* tetragonal TbZnSn2 (space group #129): GGA-PBEsol crystal density 8.582 g cm⁻³, mean nearest-neighbour distance 2.943 Å, a-axis lattice constant 4.330 Å, c-axis lattice parameter 9.532 Å, ⟨dNN⟩ (Tb site, 12-fold coordination) 3.183 Å
* MgLa2GaN (space group P4/mmm): GGA-PBEsol crystal density 5.819 g cm⁻³, mean nearest-neighbour distance 2.536 Å, a-axis lattice constant 5.059 Å, c-axis lattice parameter 4.302 Å, ⟨dNN⟩ (Ga site, 12-fold coordination) 3.406 Å
* half-Heusler TiPtGe (space group F-43m), -3% biaxial strain in the (110) plane: r²SCAN crystal density 10.33 g cm⁻³, mean nearest-neighbour distance 2.518 Å, shortest Pt–X distance (X in the first shell) 2.517 Å, maximum first-shell bond length around platinum 2.576 Å, out-of-plane strain ε⊥ for the (110) orientation 2.533 %
* CaSb2S4 (space group R-3m): rev-vdW-DF2 crystal density 4.038 g cm⁻³, mean nearest-neighbour distance 2.735 Å, a-axis lattice constant 3.950 Å, c-axis lattice parameter 37.61 Å, ⟨dNN⟩ (Sb site, 6-fold coordination) 2.812 Å
* trigonal YBiCu2O4 (space group #164), 1 + 1 superlattice: HSE06 crystal density 6.259 g cm⁻³, mean nearest-neighbour distance 1.951 Å, a-axis lattice constant 3.597 Å, c-axis lattice parameter 11.57 Å, average distance d_avg from Y to the 6 nearest atoms 2.302 Å, average distance d_avg from Bi to the 6 nearest atoms 2.372 Å
* monoclinic BAl4Sb5 (space group #8): r²SCAN crystal density 4.475 g cm⁻³, mean nearest-neighbour distance 2.525 Å, a-axis lattice constant 14.05 Å, unit-cell parameter b 4.222 Å, c-axis lattice parameter 10.42 Å, angle between the a and c axes of the conventional cell 119.1 °
* monoclinic VMoSi4 (space group #12): r²SCAN crystal density 5.531 g cm⁻³, mean nearest-neighbour distance 2.560 Å, a-axis lattice constant 8.402 Å, unit-cell parameter b 3.168 Å, c-axis lattice parameter 6.310 Å, angle between the a and c axes of the conventional cell 112.0 °
* rhombohedral HgBe4SSe4 (space group #160): HSE06 crystal density 5.233 g cm⁻³, mean nearest-neighbour distance 2.225 Å, a-axis lattice constant 3.708 Å, c-axis lattice parameter 46.74 Å, ⟨dNN⟩ (Be site, 4-fold coordination) 2.236 Å
* rhombohedral Y2PdTe (space group #166): r²SCAN crystal density 6.305 g cm⁻³, mean nearest-neighbour distance 2.938 Å, a-axis lattice constant 4.145 Å, c-axis lattice parameter 21.86 Å, ⟨dNN⟩ (Pd site, 6-fold coordination) 2.861 Å
* cubic SFWO (space group #225): r²SCAN crystal density 6.840 g cm⁻³, mean nearest-neighbour distance 2.113 Å, a-axis lattice constant 7.916 Å, ⟨dNN⟩ (Sr site, 12-fold coordination) 2.799 Å
* rhombohedral SbAlO3 (space group #160): r²SCAN crystal density 5.723 g cm⁻³, mean nearest-neighbour distance 1.890 Å, a-axis lattice constant 5.397 Å, c-axis lattice parameter 6.789 Å, ⟨dNN⟩ (Sb site, 6-fold coordination) 2.440 Å
* tetragonal Ba2NbS2Se2 (space group #139): r²SCAN crystal density 5.086 g cm⁻³, mean nearest-neighbour distance 2.735 Å, a-axis lattice constant 4.831 Å, c-axis lattice parameter 16.50 Å, ⟨dNN⟩ (Nb site, 6-fold coordination) 2.510 Å
* B2PSb (space group C2/m): GGA-PBEsol crystal density 5.752 g cm⁻³, mean nearest-neighbour distance 2.251 Å, a-axis lattice constant 5.625 Å, unit-cell parameter b 3.243 Å, c-axis lattice parameter 5.820 Å, angle between the a and c axes of the conventional cell 108.5 °
* tetragonal SrCuIrGe2 (space group #119): GGA-PBEsol crystal density 8.781 g cm⁻³, mean nearest-neighbour distance 2.613 Å, a-axis lattice constant 4.174 Å, c-axis lattice parameter 10.61 Å, ⟨dNN⟩ (Cu site, 4-fold coordination) 2.454 Å
* orthorhombic ordered BaSe0.25Te0.75 (space group #65): GGA-PBEsol crystal density 5.233 g cm⁻³, mean nearest-neighbour distance 3.388 Å, a-axis lattice constant 9.687 Å, unit-cell parameter b 13.69 Å, c-axis lattice parameter 4.838 Å, ⟨dNN⟩ (Ba site, 6-fold coordination) 3.424 Å
* orthorhombic Hf3SeS2 (space group #63): r²SCAN crystal density 10.60 g cm⁻³, mean nearest-neighbour distance 2.623 Å, a-axis lattice constant 10.12 Å, unit-cell parameter b 5.849 Å, c-axis lattice parameter 7.181 Å, average distance d_avg from Se to the 6 nearest atoms 2.687 Å
* cubic ordered Al0.75Ga0.25N (space group #221): r²SCAN crystal density 5.025 g cm⁻³, mean nearest-neighbour distance 2.044 Å, a-axis lattice constant 4.088 Å, average distance d_avg from Al to the 6 nearest atoms 2.044 Å, average distance d_avg from Ga to the 6 nearest atoms 2.044 Å
* orthorhombic Na2AgAuF8 (space group #69): r²SCAN crystal density 5.175 g cm⁻³, mean nearest-neighbour distance 2.010 Å, a-axis lattice constant 7.806 Å, unit-cell parameter b 7.923 Å, c-axis lattice parameter 10.43 Å, average distance d_avg from Ag to the 4 nearest atoms 1.928 Å
* Cs5RbAu2Br4 (space group C2): r²SCAN crystal density 4.261 g cm⁻³, mean nearest-neighbour distance 3.568 Å, a-axis lattice constant 8.863 Å, unit-cell parameter b 15.41 Å, c-axis lattice parameter 8.858 Å, angle between the a and c axes of the conventional cell 109.5 °
* MoPbO4 (space group P213): HSE06 crystal density 5.779 g cm⁻³, mean nearest-neighbour distance 1.849 Å, a-axis lattice constant 7.501 Å, average distance d_avg from Pb to the 3 nearest atoms 2.328 Å; vs measured: MoPbO4 (wulfenite, tetragonal, I41/a): density = 6.816 g/cm³ (X-ray)
* rhombohedral SnBi2Se2Te2 (space group #160): rVV10 crystal density 6.894 g cm⁻³, mean nearest-neighbour distance 3.010 Å, a-axis lattice constant 4.377 Å, c-axis lattice parameter 41.36 Å, average distance from the Bi site to its first coordination shell 3.052 Å
* tetragonal PbHg2MgTe4 (space group #82): HSE06 crystal density 6.254 g cm⁻³, mean nearest-neighbour distance 2.868 Å, a-axis lattice constant 6.732 Å, c-axis lattice parameter 13.39 Å, ⟨dNN⟩ (Pb site, 4-fold coordination) 3.129 Å
* orthorhombic YLuOs4Si4 (space group #65): GGA-PBEsol crystal density 11.60 g cm⁻³, mean nearest-neighbour distance 2.533 Å, a-axis lattice constant 5.827 Å, unit-cell parameter b 9.585 Å, c-axis lattice parameter 5.827 Å, average distance d_avg from Y to the 16 nearest atoms 3.158 Å
* Mg2OS (space group I-42d): HSE06 crystal density 2.457 g cm⁻³, mean nearest-neighbour distance 2.112 Å, a-axis lattice constant 5.210 Å, c-axis lattice parameter 9.628 Å, average distance d_avg from Mg to the 2 nearest atoms 2.002 Å
* orthorhombic Lu2TiO5 (space group #63): r²SCAN crystal density 7.154 g cm⁻³, mean nearest-neighbour distance 2.012 Å, a-axis lattice constant 4.001 Å, unit-cell parameter b 10.75 Å, c-axis lattice parameter 10.31 Å, ⟨dNN⟩ (Lu site, 6-fold coordination) 2.209 Å
* tetragonal ordered Na0.25Li0.5K0.25I (space group #121): r²SCAN crystal density 2.897 g cm⁻³, mean nearest-neighbour distance 2.927 Å, a-axis lattice constant 6.871 Å, c-axis lattice parameter 14.17 Å, ⟨dNN⟩ (K site, 4-fold coordination) 3.370 Å
* Hg5Se3Te2 (space group R3m): r²SCAN crystal density 7.784 g cm⁻³, mean nearest-neighbour distance 2.707 Å, a-axis lattice constant 4.486 Å, c-axis lattice parameter 54.90 Å, ⟨dNN⟩ (Hg site, 4-fold coordination) 2.748 Å
* tetragonal caesium azide (space group #123): r²SCAN crystal density 3.185 g cm⁻³, mean nearest-neighbour distance 1.708 Å, a-axis lattice constant 3.999 Å, c-axis lattice parameter 5.703 Å, ⟨dNN⟩ (Cs site, 8-fold coordination) 3.283 Å; vs measured: CsN3 (I4/mcm): density = 3.5 g/cm³ (approximate)
* Fe4Pt5 (space group I4/mmm): GGA-PBEsol crystal density 16.20 g cm⁻³, mean nearest-neighbour distance 2.615 Å, a-axis lattice constant 8.038 Å, c-axis lattice parameter 3.805 Å, ⟨dNN⟩ (Pt site, 12-fold coordination) 2.697 Å
* tetragonal Pd5SbGe (space group #123): r²SCAN crystal density 10.62 g cm⁻³, mean nearest-neighbour distance 2.598 Å, a-axis lattice constant 4.021 Å, c-axis lattice parameter 7.029 Å, ⟨dNN⟩ (Sb site, 12-fold coordination) 2.852 Å
* rhombohedral RaSnCl6 (space group #148): r²SCAN crystal density 4.223 g cm⁻³, mean nearest-neighbour distance 2.570 Å, a-axis lattice constant 9.427 Å, c-axis lattice parameter 8.542 Å, ⟨dNN⟩ for Cl 2.450 Å
* rhombohedral BiSb3 (space group #166): r²SCAN crystal density 7.142 g cm⁻³, mean nearest-neighbour distance 2.931 Å, a-axis lattice constant 8.776 Å, c-axis lattice parameter 12.01 Å, ⟨dNN⟩ (Bi site, 3-fold coordination) 3.008 Å